[r²SCAN] WMo6 in I4/mmm: average volume per atom = 15.7 Å³ per atom